oxygen on Nb(110), after 100 L of O2 at 350 K by kinetic Monte Carlo on the mean of r2SCAN and BEEF-vdW (remark: a bulk oxide is more stable) => oxygen coverage 1 ML